crystal  space group  case  experimental value  method  calculated band gap [eV]
Mg4CuTl  I422  -  -  DFT-PBEsol  0.00
Ga2NP  R3m  ε_[1-100] = -2%, uniaxial  -  hybrid DFT (HSE06)  0.00
ordered Ta0.5Nb0.5Mo4  Cmmm  ε_biax = -1% in the (001) plane  -  hybrid DFT (HSE06)  0.00
β-Li3Sb  -  -  band gap = 1.25 eV (β)  DFT-PBEsol  0.71